First-principles data

## ordered In0.4Ga0.6As (No. 8), neutral indium-on-gallium antisite defect (In_Ga) (site 3 of 3), supercell size: 40 atoms, reference: pure elements
MACE-MPA-0 (machine-learned potential) results
E_form: 0.2 eV